Calculated properties

When scandium nitride in Fm-3m, no. 225 (in shear on (001) along [110], other stresses relaxed) is calculated with r2SCAN meta-GGA (remark: past the first instability in r2SCAN), the shortest Sc–N bond length at peak stress among bonds present in the unstrained crystal is 2.21 Å and the d_max(Sc–N) at peak stress over pairs that are neighbors at zero strain is 2.41 Å.